Simulation summary

- tetragonal Zr2TaGe2 in P4/mbm: DFT (r2SCAN) formation energy -0.8 eV/atom
- orthorhombic Nb6Sn5 in Immm: DFT (r2SCAN) formation energy -0.2 eV/atom
- orthorhombic Ba3As2 in Pnma: r²SCAN+rVV10 formation energy -1.3 eV/atom
- monoclinic Ga24TiSi5O48 in P2/m: r²SCANh formation energy -2.3 eV/atom
- Hf2Au in I4/mmm: DFT (r2SCAN) formation energy -0.5 eV/atom
- orthorhombic Ti2PdCu2 in Immm, spin-paired calculation: DFT (r2SCAN) formation energy -0.3 eV/atom
- orthorhombic TiRh3Zn2 in Cmmm: DFT (r2SCAN) formation energy -0.7 eV/atom
- monoclinic SiBr2Cl2 in P2_1/c: r²SCAN+rVV10 formation energy -1.2 eV/atom